| Formula | Functional | Remark | Result |
|---|---|---|---|
| C-type Pr2O3 (110)/cubic Ge (110) interface | r2SCAN+rVV10 with HSE06 band edges | 4f levels left out | valence band step from Ge to Pr2O3 -3.63 eV; conduction band step from Ge to Pr2O3 0.747 eV |
| spinel ZnRh2O4 (110)/rhombohedral CsGeI3 (11-20) interface | r2SCAN+rVV10 with HSE06 band edges | - | valence band step from CsGeI3 to ZnRh2O4 -0.856 eV; conduction band step from CsGeI3 to ZnRh2O4 1.01 eV |
| skutterudite CoSb3 (110)/tetragonal ZnF2 (100) interface | r2SCAN+rVV10 with HSE06 band edges | - | valence band step from ZnF2 to CoSb3 5.08 eV; conduction band step from ZnF2 to CoSb3 -0.279 eV |
| rhombohedral CdCN2 (01-12)/half-Heusler YNiSb (110) interface | r2SCAN+rVV10 with HSE06 band edges | - | valence band step from YNiSb to CdCN2 -2.06 eV; conduction band step from YNiSb to CdCN2 1.14 eV |
| cubic BaSe (100)/monoclinic HfO2 (11-1) interface | r2SCAN+rVV10 with HSE06 band edges | - | valence band step from HfO2 to BaSe 2.40 eV; conduction band step from HfO2 to BaSe -0.600 eV |
| hexagonal WSe2 (0001)/rhombohedral Ga2O3 (0001) interface | r2SCAN+rVV10 with HSE06 band edges | - | valence band step from Ga2O3 to WSe2 2.14 eV; conduction band step from Ga2O3 to WSe2 -1.08 eV |
| rhombohedral Al2O3 (0001)/tetragonal LaCuOS (101) interface | r2SCAN+rVV10 with HSE06 band edges | - | valence band step from LaCuOS to Al2O3 -3.56 eV; conduction band step from LaCuOS to Al2O3 1.78 eV |
| cubic NaBr (100)/tetragonal MgF2 (100) interface | r2SCAN+rVV10 with HSE06 band edges | - | valence band step from MgF2 to NaBr 4.54 eV; conduction band step from MgF2 to NaBr 0.243 eV |